DFT results

| Compound | System | Method | Remark | Result |
|---|---|---|---|---|
| isolated Ca⁰–Te⁰ atom pair | lowest electronic state found, head-on collision, by centre-of-mass energy | scalar-relativistic CCSD(T) | not checked against measurements | distance of closest approach (at 1 eV) 2.097 Å; distance of closest approach (at 3 eV) 1.991 Å; distance of closest approach (at 10 eV) 1.769 Å; distance of closest approach (at 30 eV) 1.481 Å; distance of closest approach (at 100 eV) 1.159 Å; distance of closest approach (at 300 eV) 0.866 Å |
| isolated Al⁰–Hg⁰ atom pair | lowest electronic state found, head-on collision, by centre-of-mass energy | scalar-relativistic MP2 | not checked against measurements | distance of closest approach (at 1 eV) 2.128 Å; distance of closest approach (at 3 eV) 1.904 Å; distance of closest approach (at 10 eV) 1.618 Å; distance of closest approach (at 30 eV) 1.347 Å; distance of closest approach (at 100 eV) 1.062 Å; distance of closest approach (at 300 eV) 0.816 Å |
| an isolated pair of neutral Xe and Ta atoms | lowest electronic state found, head-on collision, by centre-of-mass energy | scalar-relativistic r2SCAN | not checked against measurements | distance of closest approach (at 300 eV) 1.011 Å; distance of closest approach (at 1000 eV) 0.751 Å; distance of closest approach (at 3000 eV) 0.553 Å |
| isolated Cr⁰–Ga⁰ atom pair | lowest electronic state found, head-on collision, by centre-of-mass energy | scalar-relativistic MP2 | not checked against measurements; less sure, as one determinant describes the pair poorly | distance of closest approach (at 30 eV) 1.257 Å |
| isolated He⁰–Se⁰ atom pair | lowest electronic state found, head-on collision, by centre-of-mass energy | scalar-relativistic PBE0 | not checked against measurements | distance of closest approach (at 1 eV) 1.902 Å; distance of closest approach (at 3 eV) 1.333 Å; distance of closest approach (at 10 eV) 1.035 Å; distance of closest approach (at 30 eV) 0.818 Å; distance of closest approach (at 100 eV) 0.592 Å; distance of closest approach (at 300 eV) 0.3943 Å |
| isolated Al⁰–Ge⁰ atom pair | lowest electronic state found, head-on collision, by centre-of-mass energy | scalar-relativistic PBE0 | not checked against measurements | distance of closest approach (at 1 eV) 1.802 Å; distance of closest approach (at 3 eV) 1.687 Å; distance of closest approach (at 10 eV) 1.468 Å; distance of closest approach (at 30 eV) 1.199 Å; distance of closest approach (at 100 eV) 0.905 Å; distance of closest approach (at 300 eV) 0.688 Å |
| isolated Fe⁰–Ge⁰ atom pair | lowest electronic state found, head-on collision, by centre-of-mass energy | scalar-relativistic ωB97M-V | not checked against measurements | distance of closest approach (at 1 eV) 1.761 Å; distance of closest approach (at 3 eV) 1.662 Å; distance of closest approach (at 10 eV) 1.467 Å; distance of closest approach (at 30 eV) 1.248 Å; distance of closest approach (at 100 eV) 0.996 Å; distance of closest approach (at 300 eV) 0.771 Å |
| an isolated pair of neutral Ga and Hf atoms | lowest electronic state found, head-on collision, by centre-of-mass energy | scalar-relativistic PBE0 | not checked against measurements | distance of closest approach (at 300 eV) 0.877 Å; distance of closest approach (at 1000 eV) 0.656 Å; distance of closest approach (at 3000 eV) 0.4808 Å |